Simulation summary

According to DFT (r2SCAN), La6ZnGa3 [P21/m] has a distance between the nearest lanthanum and gallium atoms of 3.07 Å, a nearest-neighbour La–La distance of 3.07 Å and a distance between the nearest lanthanum and zinc atoms of 3.08 Å. At the DFT (r2SCAN) level, VCr2Mn [Immm, No. 71] shows a distance between the nearest vanadium and chromium atoms of 2.56 Å and a distance between the nearest vanadium and manganese atoms of 2.57 Å. According to DFT (r2SCAN), Y8PSe3S4 [R-3m, No. 166] has an imaginary part of the interband dielectric function at 3 eV of 2.0 and an imaginary part of the interband dielectric function at 5 eV of 5.3. At the hybrid DFT (HSE06) level, Na2Cu3(SeO3)4·4H2O [P21/c, No. 14] shows a calculated energy band gap of 4.09 eV. At the r2SCAN shifted to the HSE06 gap level, TlCu(SeO4)(OH) [P21/m, No. 11] shows a refractive index for 589 nm light polarised at an angle of 28° to the a-axis of 1.84, a 589 nm refractive index for polarization 33° off the c-axis of 1.88 and a refractive index n along [010] at λ = 589 nm of 1.92. According to DFT (r2SCAN), ScZrCSe [P-3m1, No. 164] has a Zr quadrupolar coupling magnitude of 3.41 MHz, a position of the highest-frequency peak in the zirconium NQR spectrum of 1.02 MHz, a selenium electric field gradient (Vzz) of 6.26 ×10²¹ V/m² and a Se-site field-gradient asymmetry parameter of 0.00. According to DFT (r2SCAN), Ba2LaF6 [Immm] has a rigidity modulus of 28.4 GPa, a Young's modulus of 74.8 GPa, a Poisson ratio of 0.32, a density ρ of 5.19 g/cm³, a bulk modulus of 68.2 GPa and an AU of 0.34. According to DFT (r2SCAN), YRhP [P-6m2, No. 187] has a mean atomic volume of 18.5 A^3/atom. According to DFT (r2SCAN), SrAgSi [I-4m2, No. 119] has a R(450 nm) of 39 %, a R(550 nm) of 54 %, a R(633 nm) of 51 % and a R(650 nm) of 50 %. According to DFT (r2SCAN), Pd7AuAs2 [I4/mmm, No. 139] has an arsenic electric field gradient (Vzz) of -0.75 ×10²¹ V/m², an As-site field-gradient asymmetry parameter of 0.00, an As quadrupolar coupling magnitude of 5.61 MHz and a position of the highest-frequency peak in the arsenic NQR spectrum of 2.80 MHz. According to hybrid DFT (HSE06), CaNiPu2N4 [Cmcm] has a calculated energy band gap of 0.42 eV. At the DFT (r2SCAN) level, Sc2RhGa2 [C2/m, No. 12] shows an E_f of -0.80 eV/atom.